At the r2SCAN+rVV10 level, FeOCl (No. 87) shows a theoretical density of 3.80 g/cm3 and a crystal binding energy relative to isolated atoms of 4.49 eV/atom. Measurements on FeOCl (Pmmn) find a density of 3.606 g/cm³ (single crystal, X-ray density).
According to r²SCAN, hydroxylborite (Mg₃BO₆H₃) has a theoretical density of 2.74 g/cm3, a signed distance to the hull of all other phases (positive above) of 11 meV per atom and a crystal binding energy relative to isolated atoms of 5.01 eV/atom.
At the r2SCAN+U level, CrScAg₂O₄ (No. 166) shows a theoretical density of 6.06 g/cm3 and a signed distance to the hull of all other phases (positive above) of 24 meV per atom.
According to r²SCAN, Ba3Dy4O9 (P3) has a theoretical density of 7.31 g/cm3 and a signed distance to the hull of all other phases (positive above) of 17 meV per atom.
According to r²SCAN, Li₄BN₅ (No. 65) has a theoretical density of 1.46 g/cm3, a signed distance to the hull of all other phases (positive above) of 62 meV per atom and a crystal binding energy relative to isolated atoms of 4.24 eV/atom.
According to r2SCAN+rVV10, VBaS₃ (No. 36) has a theoretical density of 4.22 g/cm3, a signed distance to the hull of all other phases (positive above) of 3 meV per atom and a crystal binding energy relative to isolated atoms of 4.96 eV/atom. When VBaS3 (hexagonal, P63/mmc) is measured, the density is 4.28 g/cm³ (X-ray diffraction).
At the GGA-PBE level, PbGaRh₂Li₄ (No. 122) shows a theoretical density of 7.07 g/cm3, a signed distance to the hull of all other phases (positive above) of 34 meV per atom, a crystal binding energy relative to isolated atoms of 3.32 eV/atom and a Fermi-level density of states of 0.40 per eV per atom.
At the r²SCAN level, NbLaBa₂O₆ (No. 12) shows a theoretical density of 6.18 g/cm3 and a crystal binding energy relative to isolated atoms of 6.44 eV/atom.
At the r²SCAN level, EuZr2NbN4 (R-3m) shows a theoretical density of 7.98 g/cm3, a signed distance to the hull of all other phases (positive above) of 55 meV per atom, a crystal binding energy relative to isolated atoms of 6.52 eV/atom and a Fermi-level density of states of 0.40 per eV per atom.
According to r2SCAN+rVV10, Ac₃Rb₂AsS₄ (No. 166) has a theoretical density of 5.37 g/cm3, a signed distance to the hull of all other phases (positive above) of 3 meV per atom and a crystal binding energy relative to isolated atoms of 4.95 eV/atom.
At the r2SCAN+U level, Sr2CoO4 (C2/m) shows a theoretical density of 4.75 g/cm3 and a signed distance to the hull of all other phases (positive above) of 13 meV per atom.
According to r²SCAN, Sr2ZrReO6 (I4/m) has a theoretical density of 6.87 g/cm3 and a crystal binding energy relative to isolated atoms of 6.34 eV/atom.
According to GGA-PBEsol, MnHg8O (C2/m) has a theoretical density of 13.11 g/cm3 and a Fermi-level density of states of 0.26 per eV per atom.
According to r2SCAN+U, Ni4FeO5 (C2/m) has a theoretical density of 6.57 g/cm3 and a signed distance to the hull of all other phases (positive above) of 30 meV per atom.
According to r2SCAN+rVV10, PdCs₂Se₄ (No. 53) has a theoretical density of 4.87 g/cm3 and a crystal binding energy relative to isolated atoms of 3.24 eV/atom.
At the r2SCAN+rVV10 level, AgTlSe (No. 62) shows a theoretical density of 8.99 g/cm3, a signed distance to the hull of all other phases (positive above) of -17 meV per atom and a crystal binding energy relative to isolated atoms of 3.05 eV/atom. As measured, it has a density of 8.93 g/cm³ (TiNiSi type, X-ray diffraction).
According to r²SCAN, Bi₂LaO₄Cl (No. 123) has a theoretical density of 7.62 g/cm3, a signed distance to the hull of all other phases (positive above) of -38 meV per atom and a crystal binding energy relative to isolated atoms of 4.82 eV/atom.
According to r2SCAN+U, MgFeVO4 (Imma) has a theoretical density of 4.41 g/cm3.
According to r²SCAN, Y₂Na₅Te₄Cl₃ (No. 156) has a theoretical density of 3.83 g/cm3, a signed distance to the hull of all other phases (positive above) of 33 meV per atom and a crystal binding energy relative to isolated atoms of 3.67 eV/atom.
At the rev-vdW-DF2 level, N₂S₃O₅ (No. 8) shows a theoretical density of 2.01 g/cm3 and a signed distance to the hull of all other phases (positive above) of 306 meV per atom.
At the r²SCAN level, Sr₉Na₃P₇ (No. 174) shows a theoretical density of 3.39 g/cm3, a signed distance to the hull of all other phases (positive above) of 26 meV per atom and a crystal binding energy relative to isolated atoms of 3.38 eV/atom.
At the r2SCAN+rVV10 level, CsCdSb (Cmcm) shows a theoretical density of 5.59 g/cm3, a signed distance to the hull of all other phases (positive above) of 31 meV per atom, a crystal binding energy relative to isolated atoms of 2.14 eV/atom and a Fermi-level density of states of 0.09 per eV per atom.
At the GGA-PBE level, ordered Ba₀.₅Sr₀.₅CuO₂ (No. 139) shows a theoretical density of 5.91 g/cm3, a signed distance to the hull of all other phases (positive above) of 58 meV per atom, a crystal binding energy relative to isolated atoms of 4.51 eV/atom and a Fermi-level density of states of 0.19 per eV per atom.
According to r2SCAN+U, Cs₂FeO₅P (No. 40) has a theoretical density of 4.03 g/cm3.